CuO2F (C2221)
functional: r2SCAN+rVV10
interband ε2 (0.5 eV): 6.3
interband ε2 (0.75 eV): 13
interband ε2 (1 eV): 21
interband ε2 (1.25 eV): 22
interband ε2 (1.5 eV): 20
interband ε2 (2 eV): 15

In3YCa2 (P4/mmm)
functional: r²SCAN
interband ε2 (0.5 eV): 57
interband ε2 (0.75 eV): 38
interband ε2 (1 eV): 22
interband ε2 (1.25 eV): 20
interband ε2 (1.5 eV): 20
interband ε2 (2 eV): 23

Ir5Mo4Mg (P4/mmm)
functional: r²SCAN
interband ε2 (3 eV): 25
interband ε2 (5 eV): 13

Pd5TiGe (P4/mmm)
functional: r²SCAN
interband ε2 (3 eV): 20
interband ε2 (5 eV): 6.9

RhNi3Mg4 (R-3m)
functional: r²SCAN
interband ε2 (3 eV): 8.2
interband ε2 (5 eV): 3.8

Mn3P (I-4)
functional: r²SCAN
interband ε2 (3 eV): 13
interband ε2 (5 eV): 7.8

AlPtSc2S (P4/nmm)
functional: r²SCAN
interband ε2 (3 eV): 9.2
interband ε2 (5 eV): 7.5

Zn4Pd8Ca (I4/mmm)
functional: r²SCAN
interband ε2 (3 eV): 12
interband ε2 (5 eV): 4.6

Al7Th2 (Pbam)
functional: r²SCAN
interband ε2 (3 eV): 14
interband ε2 (5 eV): 7.7

GaAgTe2 (R3m)
functional: r2SCAN+rVV10
interband ε2 (3 eV): 6.2
interband ε2 (5 eV): 11

Ag8BaAs4 (I4/m)
functional: r²SCAN
interband ε2 (0.5 eV): 35
interband ε2 (0.75 eV): 14
interband ε2 (1 eV): 13
interband ε2 (1.25 eV): 8.2
interband ε2 (1.5 eV): 15
interband ε2 (2 eV): 14

Cu4ThSi3 (P4/mmm)
functional: r²SCAN
interband ε2 (0.5 eV): 44
interband ε2 (0.75 eV): 31
interband ε2 (1 eV): 22
interband ε2 (1.25 eV): 15
interband ε2 (1.5 eV): 12
interband ε2 (2 eV): 17